Calculations on Pd3CuTe in P21/m with r²SCAN yield an unscreened intraband plasma energy of 4.16 eV, a lowest principal unscreened plasma frequency of 3.23 eV, a lowest plasmon energy of 13.46 eV, a −Re(ε)/Im(ε) at a wavelength of 633 nm of 0.28, a solar absorptance of an opaque sample of 40 % and a daylight transmittance of a 10 nm film of 28 %.

Calculations on NbRh2Au in Pmmn with r²SCAN yield an unscreened intraband plasma energy of 3.73 eV, a lowest principal unscreened plasma frequency of 3.06 eV, a lowest plasmon energy of 12.73 eV, a solar absorptance of an opaque sample of 39 %, a daylight transmittance of a 10 nm film of 14 % and a bandwidth of hyperbolic dispersion of 0.00 eV.

With r²SCAN, we obtain for Rh4Ir2Pd in R-3m an unscreened intraband plasma energy of 7.73 eV, a lowest principal unscreened plasma frequency of 6.29 eV, a lowest plasmon energy of 8.71 eV, a −Re(ε)/Im(ε) at a wavelength of 633 nm of 1.1, a solar absorptance of an opaque sample of 17 % and a daylight transmittance of a 10 nm film of 11 %.

With r²SCAN, we obtain for Fe2MnSb in Fm-3m an unscreened intraband plasma energy of 3.55 eV, a lowest plasmon energy of 19.47 eV, a solar absorptance of an opaque sample of 46 %, a daylight transmittance of a 10 nm film of 22 % and a mean interband ε″ (800–2500 nm) of 28.

Calculations on Sr2Zn2Sn in C2/m with r²SCAN yield an unscreened intraband plasma energy of 2.42 eV, a lowest principal unscreened plasma frequency of 1.65 eV, a lowest plasmon energy of 10.90 eV, a solar absorptance of an opaque sample of 48 %, a daylight transmittance of a 10 nm film of 27 % and a bandwidth of hyperbolic dispersion of 0.00 eV.

With r²SCAN, we obtain for Ta2VCo9 in P4/mmm an unscreened intraband plasma energy of 3.66 eV, a lowest principal unscreened plasma frequency of 3.01 eV, a lowest plasmon energy of 16.58 eV, a solar absorptance of an opaque sample of 38 %, a daylight transmittance of a 10 nm film of 9 % and a bandwidth of hyperbolic dispersion of 0.00 eV.

Calculations on Rh2ZnIn in Fm-3m with r²SCAN yield an unscreened intraband plasma energy of 5.64 eV, a lowest plasmon energy of 12.99 eV, a solar absorptance of an opaque sample of 43 %, a daylight transmittance of a 10 nm film of 25 % and a mean interband ε″ (800–2500 nm) of 16.

Calculations on ZrCu2P2 in P-3m1 with r²SCAN yield an unscreened intraband plasma energy of 2.74 eV, a lowest principal unscreened plasma frequency of 2.48 eV, a lowest plasmon energy of 19.11 eV, a solar absorptance of an opaque sample of 52 %, a daylight transmittance of a 10 nm film of 26 % and a bandwidth of hyperbolic dispersion of 0.00 eV.

With r²SCAN, we obtain for CuAgAu2 in P4/mmm an unscreened intraband plasma energy of 8.51 eV, a lowest principal unscreened plasma frequency of 7.68 eV, a −Re(ε)/Im(ε) at a wavelength of 633 nm of 2.5, a solar absorptance of an opaque sample of 20 %, a daylight transmittance of a 10 nm film of 50 % and a bandwidth of hyperbolic dispersion of 0.00 eV.

With r²SCAN, we obtain for Ca2GaSi3 in Imm2 an unscreened intraband plasma energy of 4.29 eV, a lowest principal unscreened plasma frequency of 3.55 eV, a lowest plasmon energy of 14.40 eV, a −Re(ε)/Im(ε) at a wavelength of 633 nm of 0.07, a solar absorptance of an opaque sample of 47 % and a daylight transmittance of a 10 nm film of 41 %.

With r²SCAN, we obtain for Rh2AuAl in P4/mmm an unscreened intraband plasma energy of 5.87 eV, a lowest principal unscreened plasma frequency of 4.23 eV, a lowest plasmon energy of 21.64 eV, a −Re(ε)/Im(ε) at a wavelength of 633 nm of 0.16, a solar absorptance of an opaque sample of 36 % and a daylight transmittance of a 10 nm film of 23 %.

Calculations on Ba2Mg4GaGe3 in P-4m2 with r²SCAN yield an unscreened intraband plasma energy of 3.47 eV, a lowest principal unscreened plasma frequency of 1.21 eV, a lowest plasmon energy of 11.77 eV, a solar absorptance of an opaque sample of 51 %, a daylight transmittance of a 10 nm film of 32 % and a bandwidth of hyperbolic dispersion of 0.00 eV.